Simulation summary

PET-OMat-S (machine-learned potential) predicts that a neutral Br vacancy in Cs2RuCl5Br in I4mm (36-atom cell, from the pure elements) has a defect formation enthalpy ΔHf of 1.32 eV.
PBEsol predicts that AlIn2GaAs4 in P-42m has a highest Γ-point phonon frequency of the simulation cell of 335.1 cm^-1 and a formation energy referenced to the P-43m phases of AlGa3As4 and AlIn3As4 of 10.43 meV per atom.
PBEsol predicts that NpAsS in P4/nmm has a density of electronic states g(E) within roughly 0.2 eV on either side of the Fermi level of 1.800 states/eV per atom, a degree of spin polarisation around EF of 85.13 % and a largest single-site spin moment (m_max) of 3.265 μ_B.
LDA predicts that Zr5Pb3P in P6_3/mcm has a density of electronic states g(E) within roughly 0.4 eV on either side of the Fermi level of 0.563 states/eV per atom.
r2SCAN predicts that a (0 0 1)-oriented scheelite scandium orthovanadate surface (13.2 Å film) has an ionisation energy of 8.11 eV.
PBEsol gives the (001) surface of Ti2NbSi6 in C222 (6.6 Å film) an E_vac − EF of 3.91 eV.
PBEsol predicts that the (11-20) surface of NaAgCdSe2 in P3m1 (6.5 Å film) has an average nearest-neighbour interatomic distance of 2.632 Å, a slab thickness between the outermost nuclei of 5.053 Å and a smallest interatomic separation of 2.522 Å.
PBEsol predicts that the V_{O}[0] defect (site 4 of 4) in LaYSc2O6 in Pmn2_1 (40-atom cell, from the pure elements) has a defect formation enthalpy ΔHf of 6.60 eV.
r2SCAN gives the (110) surface of Au4Al3 in I4/mmm (7.3 Å film) (remark: doubtful) a density of electronic states g(E) within roughly 0.2 eV on either side of the Fermi level of 0.322 states/eV per atom.
HISS predicts that a (1 1 0)-oriented Sc3AgIn2 surface in P4/mmm (4.7 Å film) (remark: doubtful: it includes the strain energy of another functional's geometry) has a specific surface energy of 1.15 J m⁻².
MS-B86bl gives a (1 0 1)-oriented VMo surface in P4/nmm (10.9 Å film) an E_vac − EF of 4.02 eV.
r2SCAN predicts that the Pb_{Mg} defect in MgWPt2 in P4/mmm (1 in 8) has a density of electronic states g(E) within roughly 0.4 eV on either side of the Fermi level of 0.495 states/eV per atom.